orthorhombic NaSrFeF₆ [P2₁2₁2₁], temp. 300 K by r2SCAN+U → lattice thermal conductivity (κ_l) along [100] 0.89 W/m-K, phonon thermal conductivity along b 0.78 W/m-K, c-axis lattice thermal conductivity 0.85 W/m-K
rhombohedral K₂Zr(IO₃)₆ [R3̄], temp. 300 K by r2SCAN meta-GGA → lattice thermal conductivity κ_L 1.3 W/m-K, lattice thermal conductivity without isotope scattering 1.3 W/m-K, phonon thermal conductivity for a grain size of 100 nm 1.1 W/m-K, lattice component of thermal diffusivity 0.62 mm²/s, C_V per unit volume 2.02 MJ/(m³ K), heat-capacity-weighted anharmonic phonon linewidth as a percentage of frequency 3.2
farringtonite Mg3(PO4)2 [P21/c], at 600 K by r2SCAN meta-GGA → lattice thermal conductivity (κ_l) along [100] 4.7 W/m-K, phonon thermal conductivity along b 3.0 W/m-K, c-axis lattice thermal conductivity 4.3 W/m-K
triclinic Ca₂Mo₃O₈ [P1̄], temp. 300 K by r2SCAN+U → lattice thermal conductivity (κ_l) along [100] 7.2 W/m-K, phonon thermal conductivity along b 10 W/m-K, c-axis lattice thermal conductivity 6.5 W/m-K
tetragonal MgMnTe₂ [P4̄m2], temp. 300 K by r2SCAN+rVV10 → lattice thermal conductivity κ_L 10 W/m-K, lattice thermal conductivity without isotope scattering 11 W/m-K, phonon thermal conductivity for a grain size of 100 nm 4.1 W/m-K, lattice component of thermal diffusivity 8.5 mm²/s, C_V per unit volume 1.22 MJ/(m³ K), heat-capacity-weighted anharmonic phonon linewidth as a percentage of frequency 1.0
rock-salt NbC [Fm-3m], at 600 K by r2SCAN meta-GGA (remark: metallic, and in good metals electrons carry most of the heat; by r2SCAN, their part is 31 W/(m K) at 300 K; the lattice part leaves out scattering by electrons, so may be too high) → lattice thermal conductivity κ_L 63 W/m-K, lattice thermal conductivity without isotope scattering 63 W/m-K, phonon thermal conductivity for a grain size of 100 nm 35 W/m-K, lattice component of thermal diffusivity 18 mm²/s, C_V per unit volume 3.39 MJ/(m³ K), heat-capacity-weighted anharmonic phonon linewidth as a percentage of frequency 0.53
tetragonal K₂YbMgBi₂ [P4̄m2], temp. 600 K by r2SCAN+rVV10 → lattice thermal conductivity κ_L 0.76 W/m-K, lattice thermal conductivity without isotope scattering 0.77 W/m-K, phonon thermal conductivity for a grain size of 100 nm 0.58 W/m-K, lattice component of thermal diffusivity 0.66 mm²/s, C_V per unit volume 1.15 MJ/(m³ K), heat-capacity-weighted anharmonic phonon linewidth as a percentage of frequency 4.5
tetragonal Tb₂O(SeO₃)₂ [P4₂/ncm], temp. 600 K by r2SCAN meta-GGA → lattice thermal conductivity κ_L 1.7 W/m-K, lattice thermal conductivity without isotope scattering 1.7 W/m-K, phonon thermal conductivity for a grain size of 100 nm 1.5 W/m-K, lattice component of thermal diffusivity 0.59 mm²/s, C_V per unit volume 2.88 MJ/(m³ K), heat-capacity-weighted anharmonic phonon linewidth as a percentage of frequency 3.9
monoclinic ZrAs₂O₇ [C2/c], temp. 300 K by r2SCAN meta-GGA → lattice thermal conductivity κ_L 4.8 W/m-K, lattice thermal conductivity without isotope scattering 4.8 W/m-K, phonon thermal conductivity for a grain size of 100 nm 3.4 W/m-K, lattice component of thermal diffusivity 2.3 mm²/s, C_V per unit volume 2.08 MJ/(m³ K), heat-capacity-weighted anharmonic phonon linewidth as a percentage of frequency 1.8
triclinic CeHf₇O₁₆ [P1], temp. 300 K by r2SCAN meta-GGA → lattice thermal conductivity κ_L 5.9 W/m-K, lattice thermal conductivity without isotope scattering 5.9 W/m-K, phonon thermal conductivity for a grain size of 100 nm 3.8 W/m-K, lattice component of thermal diffusivity 2.1 mm²/s, C_V per unit volume 2.77 MJ/(m³ K), heat-capacity-weighted anharmonic phonon linewidth as a percentage of frequency 2.1
monoclinic FeRh₂Se₄ [C2/m], temp. 600 K by r2SCAN meta-GGA → lattice thermal conductivity (κ_l) along [100] 0.91 W/m-K, phonon thermal conductivity along b 2.0 W/m-K, c-axis lattice thermal conductivity 1.7 W/m-K
monoclinic SrSb₂O₄ [C2/m], temp. 600 K by r2SCAN+rVV10 → lattice thermal conductivity κ_L 2.2 W/m-K, lattice thermal conductivity without isotope scattering 2.2 W/m-K, phonon thermal conductivity for a grain size of 100 nm 1.9 W/m-K, lattice component of thermal diffusivity 0.99 mm²/s, C_V per unit volume 2.18 MJ/(m³ K), heat-capacity-weighted anharmonic phonon linewidth as a percentage of frequency 7.2